{"compound": "VRbOBr4", "space_group": "C2", "system": "neutral interstitial H atom, 28-atom cell", "method": "r2SCAN+D3(BJ)", "largest host-atom relaxation distance [Å]": 0.385}
{"compound": "In2CrS4", "space_group": "Imma", "method": "PBEsol", "ΔE_f [eV per atom]": -0.59}
{"compound": "Ba5Nb4O15", "space_group": "P-3m1", "system": "Mn substituting for Nb (3-fold site), 1 in 4", "method": "HSE06", "remark": "doubtful: the run may have ended in a false, metastable or unconverged electronic or spin state", "substitution energy [eV]": 7.23}
{"compound": "NbS", "space_group": "P3m1", "method": "GFN1-xTB (tight binding)", "near-Fermi-level density of states (DOS, window half-width ≈ 0.4 eV) [states/eV per atom]": 1.623}
{"compound": "Sn4TeS7", "space_group": "P3m1", "system": "freestanding sheet, 2 layers", "method": "r2SCAN+D3(BJ)", "remark": "doubtful", "ionisation energy [eV]": 6.55}
{"compound": "Ba4Au3", "space_group": "C2/m", "method": "PET-OMat-S (machine-learned potential)", "bulk modulus K [GPa]": 19}
{"compound": "MoTiTe4", "space_group": "P-3m1", "system": "As-on-Te substitution (site 1 of 4), 1 in 24", "method": "LDA", "remark": "doubtful: it includes the strain energy of another functional's geometry", "substitution energy [eV]": 0.78}
{"compound": "TiV3", "space_group": "Cmcm", "system": "(001) surface, 4.2 Å film", "method": "vdW-DF-C09", "WF [eV]": 3.20}
{"compound": "BaSr3S4", "space_group": "Cmmm", "system": "P substituting for S (next to 1 Ba and 5 Sr), 1 in 16", "method": "vdW-DF2", "remark": "doubtful: differences from other cells or methods may come from unequal k-meshes, smearings or other settings", "largest local spin magnetic moment μ_spin [μB]": 0.320}
{"compound": "In3Pd2", "space_group": "P-3m1", "system": "Be-on-Pd substitution, 1 in 18", "method": "r2SCAN", "near-Fermi-level density of states (DOS, window half-width ≈ 0.4 eV) [states/eV per atom]": 0.246}
{"compound": "ZnO2", "space_group": "Pa-3", "system": "Pd-on-Zn substitution, 1 in 16", "method": "r2SCAN+rVV10", "substitution energy [eV]": 2.84}
{"compound": "Rb2CsI3Br6", "space_group": "C2/m", "method": "PBEsol+D3(BJ)", "remark": "doubtful", "harmonic average of the effective mass of holes over crystal directions [m0]": 1.316}
{"compound": "CdLiCsO2", "space_group": "C2/m", "method": "r2SCAN", "bulk modulus K [GPa]": 49}
{"compound": "ZnBe2Se3(0 1 0)", "space_group": "Cc", "system": "16.9 Å film", "method": "HSE06", "surface energy γ [J m⁻²]": 0.45}
{"compound": "InHf2Te4", "space_group": "P2/m", "system": "Nb-on-Hf substitution (site 1 of 2), 1 in 8", "method": "HSEsol", "near-Fermi-level density of states (DOS, window half-width ≈ 0.4 eV) [states/eV per atom]": 0.266}
{"compound": "TiZr3SeTe7", "space_group": "P3m1", "system": "I-on-Te substitution (site 6 of 7), 1 in 21", "method": "PBEsol", "near-Fermi-level density of states (DOS, window half-width ≈ 0.4 eV) [states/eV per atom]": 0.482}